| Compound | System | Functional | Remark | Result |
|---|---|---|---|---|
| perovskite BaZrO3 with 1 Zr replaced by In and 1 O by F in a supercell of 8 formula units | min-energy config. found, stress = 0, SG Pm, axes a_pc ≤ b_pc ≤ c_pc | PBEsol on r2SCAN+rVV10 geometries | not checked against measurements; its symmetry isn't settled | mean Born effective charge of F along a -1.34 e; mean Born effective charge of F along b -1.36 e; mean Born effective charge of F along c -2.40 e |
| otherwise clean AlN(10-10) surface | reaction Al(CH3)2* → AlCH3* + CH3* (decomposition of an adsorbed fragment; the group's CH3 moves to a surface Al atom that is three or more bonds from its site, and its Al atom bonds to a surface N atom that is two bonds from its site) at two bonded surface atoms (Al-H and N-Al(CH3)2), simulation box cross-sectional area: 1.23 nm2 | r2SCAN+rVV10 | its k-points omit Γ, so the gap may be too wide | calculated gap of the thin slab with its surface states (before the step) 3.42 eV; calculated gap of the thin slab with its surface states (with the products adsorbed) 2.64 eV |